rev-vdW-DF2 gives CH3CHOH adsorbed on Rh(111) precovered with 9.9 CO per nm² (1.01 nm² cell) (remark: includes a transfer of charge that depends on the cell, and is probably overstated) a longest intra-adsorbate C-H bond length of 1.11 Å, a C–C bond length in the adsorbate of 1.46 Å, a carbon–oxygen bond length in the adsorbate of 1.26 Å and an oxygen–hydrogen bond length in the adsorbate of 1.04 Å.

rev-vdW-DF2 gives CH4 adsorbed on Ru(10-15) a longest intra-adsorbate C-H bond length of 1.12 Å.

rev-vdW-DF2 gives CH4 adsorbed on the Mo/N-terminated (001) surface of β-Mo2N a longest intra-adsorbate C-H bond length of 1.11 Å.

rev-vdW-DF2 gives W(CH3)Br on W(110) a longest intra-adsorbate C-H bond length of 1.15 Å.

rev-vdW-DF2 gives MoO2(CH3)Cl adsorbed on Mo(321) a longest intra-adsorbate C-H bond length of 1.16 Å, a molybdenum–chlorine bond length in the adsorbate of 2.55 Å and a longest intra-adsorbate Mo-O bond length of 2.19 Å.

rev-vdW-DF2 gives adsorbed CH3CHCH2 on the Al-terminated γ-TiAl(110) surface a longest intra-adsorbate C-H bond length of 1.10 Å and a longest carbon-carbon bond length in the adsorbate of 1.49 Å.

rev-vdW-DF2 gives C2H6 adsorbed on Al/Co-terminated CoAl(110) a longest intra-adsorbate C-H bond length of 1.11 Å and a C–C bond length in the adsorbate of 1.52 Å.

rev-vdW-DF2 gives C2H6 adsorbed on the Si/Ti-terminated Ti5Si3(0001) surface (remark: the program warned about an electronic state) a longest intra-adsorbate C-H bond length of 1.12 Å and a C–C bond length in the adsorbate of 1.52 Å.